Simulation summary

r2SCAN meta-GGA predicts that Hf3Zn3C in Fd-3m has a rms displacement along one axis at 298 K (Hf) of 0.063 Å, a rms displacement along one axis at 298 K (Zn) of 0.077 Å and a rms displacement along one axis at 298 K (C) of 0.067 Å.